Within r2SCAN+rVV10 with HSE06 band edges, TaC(100) (Fm-3m) on a ZrSe<sub>2</sub>(0001) (P-3m1) substrate (remark: this method failed a lab check: a barrier's change between two metals on one substrate) is found to have an n-SBH of 0.145 eV and a p-SBH of 0.700 eV. OsSi(100) (P2<sub>1</sub>3) deposited on CaO(100) (Fm-3m) was studied in r2SCAN+rVV10, where its work of separation equals 1.69 J/m2, its shortest distance across the interface equals 1.96 Å and its interface dipole equals 3.40 eV. Within r2SCAN+rVV10 with HSE06 band edges, AgAlTe<sub>2</sub>(101) (I-42d) grown on MgF<sub>2</sub>(100) (P4<sub>2</sub>/mnm), coincidence cell 3 is found to have a valence-band offset (AgAlTe<sub>2</sub> minus MgF<sub>2</sub>) of 6.29 eV and a conduction-band offset (AgAlTe<sub>2</sub> minus MgF<sub>2</sub>) of -1.38 eV. monolayer ZrS<sub>2</sub> stacked on monolayer Mo<sub>0.25</sub>W<sub>0.75</sub>Se<sub>2</sub> was studied in HSE06 with r2SCAN's spin-orbit shift, where its computed energy gap of Mo<sub>0.25</sub>W<sub>0.75</sub>Se<sub>2</sub> equals 1.74 eV and its computed energy gap of ZrS<sub>2</sub> equals 1.98 eV. Ca<sub>2</sub>Ni<sub>6</sub>P<sub>5</sub> (space group Pmmn) was studied in r²SCAN, where its bulk modulus equals 106 GPa. Within r²SCAN, C49-TiSi2 on InGaAs2(001) is found to have an energy per unit interface area of 0.437 J/m2. Within r2SCAN+rVV10, copper(111)/PrCuS2(001) is found to have a shortest distance across the interface of 2.21 Å and an interface dipole of 0.383 eV. TaB<sub>2</sub>(10-12) (P6/mmm) deposited on Cu(111) (Fm-3m), coincidence cell 3 was studied in r2SCAN+rVV10, where its work of separation equals 3.45 J/m2, its shortest distance across the interface equals 2.10 Å and its Φ(TaB<sub>2</sub>) − Φ(Cu) equals -0.936 eV.